InGa2Al3N6 (P3m1), +2.25% shear strain between [1-100] and [0001] / MACE-MPA-0 (machine-learned potential) / energy relative to the unstrained cell 1.347 meV/atom / shear stress 1.616 GPa